At the r²SCAN on r²SCAN+rVV10 geometries level, a surface Cu atom (bonded to 9 Cu, and to Zr of the adsorbate; 0.3 Å below the adsorbate-free surface's top heavy atom) beside intact adsorbed ZrCl4 on adsorbate-free Cu (111) facet (adsorbate coverage of 1.14 per nm²) shows an initial-state Bader charge of Cu (no core hole) of -0.39 e and a q_Bader(Cu) with the core hole (hole charge included) of 0.06 e.